First-principles data

PET-OMat-S (machine-learned potential) predicts that Hf substituting for Ti in Ti3Nb2Ge3 (space group P63/mcm) (1 in 12) has a ΔE<sub>sub</sub> of -0.1 eV.
r²SCAN+D3(BJ) gives hafnium tantalum telluride (HfTa<sub>2</sub>Te<sub>6</sub>) (space group C2/m) a formation energy of -0.6 eV atom⁻¹.
SCAN+rVV10 gives W substituting for V in HfVGa (space group I4/mmm) (1 in 10) a density of states within about 0.4 eV of the Fermi energy of 0.820 states/eV per atom.
DFT-r2SCAN gives a F<sub>O</sub> center (site 4 of 4) in monazite-type calcium selenate (sublattice concentration 1/16) a computed max. energy gap near E<sub>F</sub> of 2.897 eV and a computed electronic gap between occupied and empty levels of 1.111 eV.
DFT (LDA) gives the (11-20) facet of Ag<sub>6</sub>Al intermetallic (space group R-3) (7.6 Å slab) a density of states within about 0.2 eV of the Fermi energy of 0.360 states/eV per atom.
optPBE-vdW predicts that a neutral Ir vacancy (5-fold site) in LaIr2GeP (space group P4/nmm) (30-atom cell, from the pure elements) (remark: doubtful: it includes the strain energy of another functional's geometry) has a formation energy of 1.1 eV.
DFT-HSE06 predicts that the (100) facet of calcium molybdenum oxide (Ca<sub>2</sub>MoO<sub>5</sub>) (space group C2) (8.6 Å slab) has a computed direct band gap of 4.343 eV.
DFT-PBEsol predicts that Sr2ScBiO6 (space group R-3) has a lattice parameter a of 5.829 Å, a lattice parameter c of 14.05 Å, a D<sub>calc</sub> of 6.329 g/cm^3, an average nearest-neighbor distance of 2.169 Å and a mean bond length at the Sr site for 3-fold coordination of 2.503 Å.
DFT-HSE06 predicts that the (10-10) facet of RuCu<sub>2</sub>Al<sub>6</sub> intermetallic (space group P-3m1) (10.5 Å slab) (remark: doubtful) has an E<sub>vac</sub> − E<sub>F</sub> of 4.4 eV.
optPBE-vdW gives a Ti<sub>Nb</sub> center in NbCuIn<sub>2</sub> intermetallic (space group P4/mmm) (sublattice concentration 1/8) a density of states within about 0.4 eV of the Fermi energy of 0.350 states/eV per atom.
rev-vdW-DF2 gives ordered Al<sub>0.125</sub>In<sub>0.625</sub>Ga<sub>0.25</sub>Te<sub>0.25</sub>Se<sub>0.75</sub> (space group Pm) a D<sub>calc</sub> of 5.191 g/cm^3, an average nearest-neighbor distance of 2.627 Å, a lattice parameter a of 6.977 Å, a cell parameter along the b axis of 4.022 Å, a lattice parameter c of 16.92 Å and a β angle of the conventional unit cell of 97.94 °.
DFT-r2SCAN gives ordered Ba<sub>3</sub>Hf<sub>0.5</sub>Zr<sub>1.5</sub>O<sub>7</sub> (space group Amm2) a mean bond length at the Zr site for 6-fold coordination of 2.104 Å.